HSEsol predicts that zinc aluminum selenide (space group I4̄, tetragonal) has a formation energy of -0.98 eV per atom.
DFT (r2SCAN) gives LaNi4Mn3O12 (space group Im-3) a formation energy of -1.81 eV per atom.
r2SCAN+U gives AlCr₂Ta₃O₁₂ (space group I4₁md, tetragonal) a formation energy of -3.00 eV per atom.
DFT-PBE gives KCuH₂ (space group I4/mcm, tetragonal) a formation energy of -0.03 eV per atom.
DFT (r2SCAN) predicts that L21 Cu₂TiAl has a formation energy of -0.34 eV per atom.
r2SCAN+rVV10 predicts that SrPdF₄ (space group I4/mcm, tetragonal) has a formation energy of -2.86 eV per atom.
DFT (r2SCAN) gives VGaB₂ (space group P3m1, trigonal) a formation energy of -0.34 eV per atom.
DFT (r2SCAN) gives OsAl₂ (space group I4/mmm, tetragonal) a formation energy of -0.63 eV per atom.
DFT-PBE predicts that TaNbC (space group P213) has a formation energy of -0.29 eV per atom.
r2SCAN+rVV10 predicts that cubic Ba₂BiTaO₆ has a formation energy of -2.82 eV per atom.
r2SCANh gives LuSeF (space group P2₁/m, monoclinic) a formation energy of -3.16 eV per atom.
DFT (r2SCAN) gives Na₂CoH₅ (space group P4/mmm, tetragonal) a formation energy of -0.23 eV per atom.
hybrid DFT (HSE06) predicts that Sm3Fe4ThO12 (space group R3) has a formation energy of -2.72 eV per atom.
HSEsol gives RbKS (space group Pnma, orthorhombic) a formation energy of -1.14 eV per atom.
DFT (r2SCAN) gives Ni₃PdS₄ (space group P4₂/m, tetragonal) a formation energy of -0.38 eV per atom.
DFT (r2SCAN) predicts that AgOsF₆ (space group P4₂/mcm, tetragonal) has a formation energy of -1.85 eV per atom.